{"compound": "Tc₂Fe₃Ga₃", "space_group": "Immm, orthorhombic", "method": "r2SCAN meta-GGA", "formation energy [eV per atom]": -0.03}
{"compound": "orthorhombic Y₂TiO₅", "method": "Boltzmann equation in r2SCAN", "share of the lattice thermal conductivity that is tunnelling between modes at 300 K by the Boltzmann equation in r2SCAN [%]": 7.27, "ratio of the best direction's lattice thermal conductivity to the worst's at 300 K by the Boltzmann equation in r2SCAN": 1.69, "lattice thermal conductivity in its worst direction at 300 K by the Boltzmann equation in r2SCAN [W/(m K)]": 6.30, "mean width of the phonons, as a share of their frequency, at 300 K by the Boltzmann equation in r2SCAN [%]": 1.97, "mean lattice thermal conductivity in r2SCAN at 300 K [W/(m K)]": 7.9}
{"compound": "Zr₄BN", "space_group": "Imma, orthorhombic", "method": "r2SCAN meta-GGA", "density [g/cm³]": 6.12, "energy above competing phases [meV/atom]": 49, "cohesive energy [eV/atom]": 6.52, "states at Fermi level [per eV per atom]": 0.34}
{"compound": "Rb2Cd2Si2O7", "space_group": "C2/c", "method": "r2SCAN+rVV10", "density [g/cm³]": 4.26, "energy above competing phases [meV/atom]": 22, "cohesive energy [eV/atom]": 4.91}
{"compound": "LiPaPd₆", "space_group": "P4/mmm, tetragonal", "method": "r2SCAN meta-GGA", "net magnetic moment [μB per atom]": 0.00}
{"compound": "ordered Mg₀.₅Cd₀.₅SnAs₂", "space_group": "I4̄, tetragonal", "method": "r2SCAN+rVV10", "lattice thermal conductivity along a at 300 K by the Boltzmann equation in r2SCAN [W/(m K)]": 7.99, "lattice thermal conductivity along b at 300 K by the Boltzmann equation in r2SCAN [W/(m K)]": 7.99, "lattice thermal conductivity along c at 300 K by the Boltzmann equation in r2SCAN [W/(m K)]": 7.56, "free path beyond which half of the heat is carried at 300 K by the Boltzmann equation in r2SCAN [nm]": 234.4, "mean lattice thermal conductivity with one isotope of each element at 300 K by the Boltzmann equation in r2SCAN [W/(m K)]": 7.96, "share of the heat-carrying phonons' scattering that is by four-phonon collisions at 300 K by the Boltzmann equation in r2SCAN [%]": 14.3}
{"compound": "La₅Ni₂Cu₅ (203̄)", "space_group": "C2/m, monoclinic", "system": "spin polarisation off", "method": "r2SCAN meta-GGA", "surface energy [J/m²]": 0.94}
{"compound": "KNd(CO₃)₂", "space_group": "Pc, monoclinic", "method": "r2SCAN+rVV10", "density [g/cm³]": 3.82, "energy above competing phases [meV/atom]": -36}
{"compound": "Ba₆Ga₂O₈(O₂)", "space_group": "I4/m, tetragonal", "method": "r2SCAN meta-GGA", "bulk modulus [GPa]": 70}
{"compound": "LaHfSbO₆", "space_group": "P312, trigonal", "method": "derived from AMSET without the carriers' screening of phonons (r2SCAN's bands fitted to HSE06's, with spin-orbit coupling), and from the phonons' Boltzmann equation (r2SCAN)", "peak figure of merit with electrons at 600 K for the lattice scaled from 300 K": 0.0268}
{"compound": "Cs₂AgBiCl₆ double perovskite", "method": "r2SCAN+rVV10", "formation energy [eV per atom]": -1.64}
{"compound": "NiPdTe (110)", "space_group": "Pnma, orthorhombic", "system": "spin polarisation off", "method": "r2SCAN meta-GGA", "remark": "perhaps lowered by a distortion", "surface energy [J/m²]": 0.69}